- Cu2Ag (P4/nmm): r²SCAN ΔEf 0.2 eV per atom
- rhombohedral Al4Ga3InSb8 (R3m, #160): r²SCAN c13 26.40 GPa, c33 107.5 GPa, c44 27.85 GPa, Hill-averaged Poisson ratio 0.252, empirically predicted hardness HV 4.762 GPa, longitudinal acoustic velocity (polycrystalline average) 4.414 km s⁻¹
- orthorhombic PdSb2 (Pnnm, #58), ε_[010] = +1.2%, uniaxial: PET-OMAD-S (machine-learned potential) (remark: without LO-TO splitting) highest optical phonon frequency at Γ 201 cm^-1
- trigonal In6N5As (P31m, #157): GFN1-xTB (tight binding) bulk modulus 70 GPa
- rhombohedral Zn5Mg2STe6 (R3m, #160): GGA-PBEsol ΔEf -0.5 eV per atom
- orthorhombic HfCu2BaS4 (I222, #23): HSE06 computed VBM–CBM gap 2.4 eV
- cubic Co4MnY (F-43m, #216): LDA+U computed VBM–CBM gap 0.0 eV
- tetragonal BiHgNaS4 (I-4, #82): r2SCAN+SOC average electron effective mass 0.48 m_e
- monoclinic Ba2AgBr5 (C2/c, #15), in the AgPb2Br5 lattice: r²SCAN lowest optical-branch frequency at the BZ center (negative for an imaginary mode) 28.03 cm^-1, average electronic part of the relative permittivity 3.862, directionally averaged long-wavelength refractive index 1.965
- Zn2SnSiSb3P (P1): GGA-PBEsol bulk modulus 57 GPa
- orthorhombic Pb5S2Se3 (Immm, #71): LDA (remark: doubtful: it includes the strain energy of another functional's geometry) ΔEf -0.6 eV per atom
- monoclinic Cu2GeS3, ε_[001] = +0.8%, uniaxial: r²SCAN (remark: without LO-TO splitting) highest optical phonon frequency at Γ 396 cm^-1
- tetragonal AlGa2P2As (I-4m2, #119), at p = 3 GPa: GGA-PBEsol computed VBM–CBM gap 1.3 eV
- tetragonal AgTiZr (I4mm, #107), ε_[100] = +1%, uniaxial: TM electronic DOS in a window of about ±0.2 eV centered on the Fermi energy 0.622 states/eV per atom, average vF 3.371 10⁵ m/s, E(ε) − E(0) 0.472 meV/atom, stress along the uniaxial loading direction (positive for tension) 1.057 GPa
- cubic Nb2SrBaO6 (Fm-3m, #225): r²SCAN density ρ 6.243 g/cm³, mean nearest-neighbour (NN) spacing 2.203 angstrom, lattice parameter a 8.139 angstrom, average bond length from Ba to its 12 closest atoms 2.878 angstrom, average bond length from Sr to its 12 closest atoms 2.878 angstrom
- CsRbY2Se4 (P-6m2): r2SCANh volume 31 Å^3/atom